Ga on a lattice site neighboring Te on a lattice site in diamond cubic Si (charge 0, spin 1/2, about C3v symmetry, nucleus: Te with 3 Si at 2.61 to 2.62 Å and 1 Ga at 2.72 Å, part of the defect, 2.61 Å from the atom with the most spin) was studied in DFT-HSE06 (remark: the cell is far too small for this state; sensitive to the k-mesh), where its ∫(ρ↑ − ρ↓) dV over the atom's Voronoi cell equals 0.024 electrons, its integrated s spin density inside the atomic PAW sphere equals 0.029 electrons, its site-projected net spin of p character (PAW sphere) equals -0.009 electrons and its integrated d spin density inside the atomic PAW sphere equals 0.002 electrons.
N at the O position neighboring W at the Hf position in ZrHfO4 in Pc (polar orthorhombic phase, Hf and Zr in alternate (001) planes, charge -1, spin 1, on the O site with 2 Hf and 2 Zr at a mean 2.19 Å, about C1 symmetry, nucleus: Hf with 7 O at 2.05 to 2.27 Å, 3.53 Å from the atom with the most spin) was studied in PBEsol on HSE06 geometries, where its ∫(ρ↑ − ρ↓) dV over the atom's Voronoi cell equals 0.006 electrons.
Within r2SCAN on HSE06 geometries, a missing P atom neighboring an interstitial H atom in cubic GaP (charge -1, spin 1/2, about Cs symmetry, nucleus: P with 4 Ga at 2.35 to 2.42 Å, 5.78 Å from the atom with the most spin, mean of 2 alike) is found to have a ∫(ρ↑ − ρ↓) dV over the atom's Voronoi cell of 0.030 electrons.
Within r2SCAN on HSE06 geometries, Mg at the Hf position neighboring Sc at the Hf position in monoclinic HfO2 in P21/c (charge 0, spin 1/2, about C1 symmetry, nucleus: O with 1 O at 1.33 Å, 1 Mg at 2.28 Å and 1 Hf at 2.31 Å, 1.33 Å from the atom with the most spin) is found to have a ∫(ρ↑ − ρ↓) dV over the atom's Voronoi cell of 0.393 electrons.
Within PBEsol on HSE06 geometries, a C antisite on the Si site neighboring a Si antisite on the C site in 4H-SiC in P63mc (4H polytype, charge +1, spin 1/2, on the hexagonal site of C and the quasi-cubic site of Si, about Cs symmetry, nucleus: Si with 3 C at 1.86 to 1.87 Å and 1 Si at 2.21 Å, 2.21 Å from the atom with the most spin) is found to have a ∫(ρ↑ − ρ↓) dV over the atom's Voronoi cell of 0.004 electrons.
Within DFT-HSE06, Al at the Zr position neighboring an interstitial H atom in monoclinic ZrO2 in P21/c (charge -1, spin 1/2, about C1 symmetry, nucleus: Zr with 7 O at 2.03 to 2.31 Å, 3.92 Å from the atom with the most spin) (remark: this charge is never the stable one) is found to have a ∫(ρ↑ − ρ↓) dV over the atom's Voronoi cell of 0.028 electrons, an integrated s spin density inside the atomic PAW sphere of 0.002 electrons and an integrated d spin density inside the atomic PAW sphere of 0.023 electrons.
Within r2SCAN on HSE06 geometries, Sc at the Al position in α-Al2O3 (charge +1, spin 1/2, about C1 symmetry, nucleus: Sc with 6 O at 1.98 to 2.12 Å, part of the defect, 4.29 Å from the atom with the most spin) is found to have a ∫(ρ↑ − ρ↓) dV over the atom's Voronoi cell of 0.001 electrons.
Hg at the Sn position in cassiterite (SnO2) (charge 0, spin 1, about D2h symmetry, nucleus: Sn with 6 O at 2.06 to 2.07 Å, 5.73 Å from the atom with the most spin, mean of 8 alike) was studied in DFT-HSE06, where its ∫(ρ↑ − ρ↓) dV over the atom's Voronoi cell equals 0.000 electrons.